Calculated properties

Al-substituted ZnSe (F-43m, 3.12% Al occupancy on the Zn site, 6.9×10²⁰ cm⁻³), periodically repeated neutral dopants, lattice constants fixed at the undoped r2SCAN values, no SOC | TASK on r2SCAN geometries (remark: not checked against measurements) | scattering potential of the dopant for conduction electrons (product of cell volume and r.m.s. matrix element, wave vector change 0.55 Å⁻¹, 1.38 eV from the band edge) 24 eV Å³
bare, unpassivated (001) surface of the C54 polymorph of TiSi2, intact adsorbed SiH(NMe2)3, adsorbate coverage of 0.64 per nm² | r2SCAN on r2SCAN+rVV10 geometries (remark: the thin slab distorts; the surface is metastable, as it has a lower form) | work function of the adsorbate-covered surface 3.09 eV
ordered Hf0.5Zr0.5O2 (space group Pc), Sr(Hf) center, polar orthorhombic phase, Hf and Zr in alternate (001) planes, charge -1, spin 1/2, about C1 symmetry, nucleus: Hf with 7 O at 2.03 to 2.26 Å, 2.08 Å from the atom with the most spin | DD-PBE0 on HSE06 geometries (remark: this charge is never the stable one) | local spin population from Voronoi analysis -0.013 electrons
MoP (space group P-6m2), vacancy-mediated Zn diffusion, substituting for Mo, as a complex with a vacant Mo site | optB86b-vdW on r2SCAN geometries (remark: not checked against measurements; a structure wasn't relaxed in its final electronic state) | vacancy–solute binding energy, positive for attraction 0.23 eV
hexagonal La2O3 (space group P-3m1), N(O)–N(O), charge +2, spin 1, on the O site with 6 La at a mean 2.73 Å and the O site with 4 La at a mean 2.39 Å, about Cs symmetry, nucleus: O with 4 La at 2.36 to 2.42 Å, 3.15 Å from the atom with the most spin, mean of 2 alike | PBEsol on HSE06 geometries (remark: the sign means little, as η is near 1) | electric quadrupole interaction constant eQV_zz/h of O-17 0.47 MHz
Rh (space group Fm-3m), randomly placed Ge atoms on Rh sites, 5.8 per 100 lattice sites | GGA-PBEsol | minimum Ge–Ge nearest-neighbor distance 2.92 Å | minimum interatomic distance r_min for Ge-Rh pairs 2.54 Å | minimum Rh–Rh nearest-neighbor distance 2.62 Å
Al(CH3CH(CH2)CH3)3* + CuI* → Al(CH3CH(CH2)CH3)3I* + Cu* on Al/Cu-terminated η2-CuAl(001), axes b < c < a | harmonic transition-state theory on RPBE//rev-vdW-DF2 (remark: only an estimate, as no saddle converged) | log10 of the backward rate constant in site⁻¹ s⁻¹ at 300 °C and unit coverages 5.9
the reaction Ni(CO)* → Ni* + CO* on Si-terminated NiSi2(111) precovered with 15.6 Ni per nm², 1.15 nm² cell | RPBE//rev-vdW-DF2 | E_TS − E_IS, with the adsorbed reactant as initial state 1.18 eV | E_TS − E(separately adsorbed products) 0.82 eV
monoclinic HfO2 (space group P21/c), Zr on Hf's site next to interstitial O, charge -1, spin 1/2, about C1 symmetry, nucleus: O with 2 O at 2.03 to 2.31 Å, 2 Hf at 2.10 to 2.18 Å and 1 Zr at 2.35 Å, part of the defect and with the most spin | HSE (remark: this charge is never the stable one) | ¹⁷O principal hyperfine coupling constant (smallest in magnitude) 39.5 MHz | oxygen-17 hyperfine interaction tensor eigenvalue with the middle absolute value 40.5 MHz | oxygen-17 hyperfine interaction tensor eigenvalue farthest from zero -250 MHz | core-polarization contribution to the ¹⁷O isotropic hyperfine coupling constant 84.2 MHz
the reaction HCOOH* → HCOO* + H* on Ru(10-15) precovered with 1.8 PhEt per nm², 1.69 nm² cell, PhEt: ethylbenzene | optB88-vdW//rev-vdW-DF2 (remark: the same calculation in rev-vdW-DF2 missed its lab check on clean surfaces' barriers; the clean surface's cell may differ in width) | transition-state energy relative to that on the clean surface, both referenced to the gas phase 0.17 eV
m-ZrO2, N(O)–Ti(Zr), charge +2, spin 1/2, on the O site with 3 Zr at a mean 2.09 Å, about C1 symmetry, nucleus: Ti with 6 O at 1.92 to 2.28 Å and 1 N at 2.02 Å, part of the defect, 2.02 Å from the atom with the most spin | HSE (remark: transition-metal guests' couplings missed their lab check; the orbital term is left out, and may be large) | A_dip(⁴⁷Ti) (A∥ = A_iso + 2A_dip) -0.48 MHz
the aqueous oxidation of the Ge-H bond of Ge(GeH3)3-H (a cluster model of germanium) by H2SO5, 3 further explicit waters, etchant at 1 mol/L, its parts already together, one-step oxidation | ωB97M-V/SMD//B3LYP-D4 (remark: this method missed its lab check; probably too high, as this functional overestimates saddles with a long O-O bond) | electronic energy of the transition state relative to the separated reactants (Ge-O forms, H-O forms, Ge-H breaks and O-O breaks) 70.2 kJ/mol
the reaction SiCl* → Cl* + Si* on Si-terminated NbSi2(10-12) precovered with 3.9 N per nm², 1.53 nm² cell | r2SCAN+rVV10//rev-vdW-DF2 (remark: the same calculation in rev-vdW-DF2 missed its lab check on clean surfaces' barriers; the surface itself rearranges; the layer rearranges into a lower form than its reference; the layer has a lower arrangement that the search missed; the search may have missed a lower arrangement of the layer) | E_TS − E(separately adsorbed products) 0.51 eV
[Zr(C8H4O4)(OH)2(H2O)3](aq), capped octahedral, singlet, ligand bound by 2 carboxyl O; ligand, in any protonation state: phthalate | B3LYP-D4/C-PCM with no outer waters | min. Zr–O bond length (ligand carboxyl O) 2.141 Å | maximum Zr–O(carboxyl) bond distance 2.207 Å | Zr–OH distance 2.007 Å | d(Zr–OH2) 2.333 Å
AlN, C(N)–Hf(Al), most favourable atomic arrangement for each defect charge | r²SCAN (remark: not checked against measurements) | defect relaxation volume in charge state +1 at E_F = E_VBM 10.9 Å^3 | relaxation volume in charge state +1 with the Fermi level at the conduction band minimum 17.6 Å^3 | rate of change of the formation energy with equibiaxial tensile strain in (001), charge +1, Fermi level at the top of the valence band -231 meV/% | dE_f/dε (uniaxial stress ∥ [100], tensile ε > 0, q = +1, E_F = E_VBM) -82 meV/%
InP (F-43m) with Hf on 3.12% of the In sites (6.1×10²⁰ cm⁻³), periodic array of neutral dopants, at the undoped r2SCAN+rVV10 lattice, no spin-orbit coupling | r²SCAN (remark: the same calculation in HSE06 missed its lab check; dopant states pin the Fermi level, so the carrier count is an estimate) | theoretical doping-induced band gap change between the host-like band edges 0.148 eV
pristine W(110), Ga atom (in C2H6Ga; bonded to 2 C, and to 4 W of the surface) of the adsorbed product of the step GaMe3 → GaMe2* + Me*, adsorbate coverage of 0.88 per nm² | RPBE ΔSCF on r2SCAN+rVV10 geometries (remark: its lab check passed, but had no case like this; its calibration, in a metal, may not carry over; the product may have lower forms) | Ga 2p3/2 binding energy (referenced to the Fermi level, calibrated to one measured line) 1116.10 eV
InAs, vanadium replacing In, charge state 0, 2 unpaired spins | r²SCAN (remark: the host's gap nearly or wholly closes in this functional) | diagonal element of the isotropic on-site force-constant matrix of V 10.1 eV/Å²
single C atom on free-standing graphene with a six-atom, one-ring hole whose 6 edge atoms are each terminated by one H | r2SCAN+rVV10 (remark: not checked against measurements; roughly relaxed, and needn't be a minimum or a saddle) | E − E_free atom with the atom fixed at the bottleneck of the widest channel 0.30 eV
polar orthorhombic (Pca21) Hf0.5Zr0.5O2 with Se on 3.12% of the anion sites, 0 GPa, one Hf16Zr16O62Se2 quasirandom supercell, spatially uniform +P to −P switching, cross-plane oxygen motion through Pbcm | r2SCAN+rVV10 (remark: not checked against measurements) | ΔE_sw (switching barrier) 92.1 meV per formula unit | ΔE between final and initial polarization states, E_final − E_initial, with dopants kept on their original sites -1.3 meV per formula unit | spontaneous polarisation along c, taken as half the switched charge 56.4 μC/cm2
clean Cu2O(111), C atom (in C3H7Cl2Si; bonded to 3 H and C) of reacted Si(nPr)Cl3 (split into C3H7Cl2Si (on Cu and O) and Cl (on Cu)), adsorbate coverage of 0.81 per nm² | HSE06 ΔSCF on r2SCAN+rVV10 geometries (remark: its lab check passed, but had no case like this; another termination may be more stable; the surface is metastable, as it has a lower form; includes a rearrangement of the slab; other products may be lower) | C 1s core-level binding energy (CLBE, from the surface's pre-adsorption vacuum level, aligned to one measured peak) 289.80 eV
β-Ga2O3, C(O)–V(O), 3-fold Ga-coordinated O site (mean distance 1.91 Å) and 4-fold Ga-coordinated O site (mean distance 2.01 Å), total magnetic moment 1 μB for q = +1 and 0 μB for q = 0, metastable configuration for q = +1 | HISS (remark: one charge is never the lowest (negative U); such barriers missed their lab check, and real ones can be far lower) | ΔE_b for electron capture, q = +1 (classical, from potential energy curves along the configuration coordinate) 0.12 eV | electron capture barrier from Marcus theory (initial charge state +1) 0.14 eV
beta-Si3N4 (space group P63/m), Al on Si's site next to Si on N's site, on the N site with 3 Si neighbours at a mean 1.73 Å, net spin 0 μB at charge 0 and 1 μB at charge -1, in a metastable form at charge -1 | HISS (remark: one charge is never the lowest (negative U); the pair isn't bound at some charges; such values missed their lab check) | Franck–Condon relaxation energy in charge state 0 after a vertical transition from charge state -1 1.29 eV | Huang–Rhys factor S for relaxation in charge state 0 from the geometry of charge state -1 22 | effective vibrational energy ħΩ of the charge 0 state along the 0/-1 configuration coordinate 52 meV | Franck–Condon relaxation energy in charge state -1 after a vertical transition from charge state 0 1.52 eV | Huang–Rhys factor S for relaxation in charge state -1 from the geometry of charge state 0 45 | effective vibrational energy ħΩ of the charge -1 state along the 0/-1 configuration coordinate 31 meV
alpha-Al2O3 (space group R-3c), F on O's site next to F on O's site, charge +1, spin 1/2, about C2 symmetry, nucleus: O with 4 Al at 1.86 to 1.99 Å, 1.99 Å from the atom with the most spin | HSE (remark: this charge is never the stable one) | site-projected net spin of p character (PAW sphere) 0.059 electrons
VSi2 (space group P6222), O trapped at a vacancy of V, O next to 3 Si, including the vacancy's formation, O taken from O2 gas, removed V referred to the pure element | PBEsol on rescaled r2SCAN geometries (remark: not checked against measurements) | heat of solution without zero-point correction 1.52 eV | heat of solution with the ZPE correction calculated in r2SCAN 1.56 eV
hydroxylated anatase TiO2(001) surface (4.7 terminal OH/nm²), Cl atom (bonded to Si, and to Ti of the surface; one of 2 alike) of intact adsorbed SiHCl3, adsorbate coverage of 0.78 per nm² | r2SCAN ΔSCF on r2SCAN+rVV10 geometries (remark: its lab check passed, but had no case like this; the real surface's full reconstruction is left out) | Cl 2p3/2 core-level binding energy (CLBE, from the surface's pre-adsorption vacuum level, aligned to one measured peak) 204.60 eV
amorphous mixed oxide of indium, gallium and zinc in the atomic proportions 1:3:2, O atom (bonded to 2 Ga and 1 Zn; 2.78 Å from the defect) at an O vacancy holding two H (charge +2; as one H on metal and a hydroxyl; the missing O was bonded to 1 Ga and 3 Zn; nearest metals Zn at 1.8 Å, Zn at 1.9 Å, Ga at 2.2 Å, Zn at 2.9 Å and Ga at 3.3 Å) | HSE06 on r2SCAN geometries (remark: such values missed their lab check; a learned potential made the glass) | ¹⁷O quadrupolar coupling constant C_Q 6.26 MHz
GaN(0001) with 3 Cl per 4 outermost Ga atoms, reaction Ga* + Cl* + H2(g) → GaH* + HCl(g) at a top Ga atom (originally bonded to 3 N and 2 Cl), 1.05 nm² slab cell | ωB97M-V//r2SCAN+rVV10 (remark: not checked against measurements; the polar slab has an unscreened field) | energy of reaction for ligand uptake 0.88 eV
GaAs (space group F-43m), Be on Ga's site at the Ga core of the Frank partial of vacancy type, Burgers vector 1/3⟨111⟩, line along ⟨110⟩, fault plane (111), lowest core structure found, one defect per 16.0 Å of line | HSE06 on r2SCAN geometries (remark: the same calculation in r2SCAN missed its lab check in Si; includes the potential of a charged line, which depends on the cell) | binding energy to the dislocation (positive = attractive) at a Fermi level 0.1 eV above the VBM 0.83 eV | binding energy to the dislocation (positive = attractive) at a Fermi level 1.22 eV above the VBM 0.14 eV
HfO2/SiO2/Si0.75Ge0.25(001) (channel strained to Si), O atom (bonded to 2 Si at 1.67 Å with an angle of 158°; 1.3 Å from the defect's centre; 0.4 Å into the Si0.75Ge0.25 from the Si0.75Ge0.25/SiO2 interface at the channel's upper face) at a Si vacancy (charge -1; spin moment 1 μB; 1.7 Å into the Si0.75Ge0.25 from the Si0.75Ge0.25/SiO2 interface at the channel's upper face) in a stack | PBEsol ΔSCF on HSE06 geometries (remark: atoms' shifts narrowly missed their lab check; one small model of the interface; the alloy is an ordered stand-in; the mean of any spin-split line; atoms move off their sites; includes this model's interface dipole) | O 1s core-level shift (CLS) referenced to the mean binding energy within the a-SiO2 on the channel's upper side in the absence of the defect -1.37 eV
polar Pca2_1 Hf0.5Zr0.5O2(001) slab between the N faces of two MoN(0001) electrodes shorted together, 8 cation layers thick, ordered alloy, NiAs-type MoN strained to match the film, abrupt interfaces, single domain, polarization relative to cubic fluorite | LDA on r2SCAN+rVV10 geometries (remark: the same calculation in HSE06 missed its lab check; the electrode is strained by up to 8.1%; an electrode reconstructed) | hole barrier Φ_h at the interface with positive bound polarization charge 1.22 eV
wurtzite Al0.67Sc0.33N(0001) thin-film capacitor with its top and bottom Pt(111) electrodes shorted together, 8 cation planes thick, ordered alloy with zigzag chains of the rarer cation, fcc Pt strained to fit the film, abrupt single-domain model, polarized from bottom to top, with one N vacancy in the layer of cation plane 7 from the bottom, one per 55 Å², neutral cell | spin-polarized r2SCAN+rVV10 on geometries relaxed without spin (remark: not checked against measurements) | defect formation energy of the vacancy (chemical potential from N2 at 0 K, no correction applied) 3.79 eV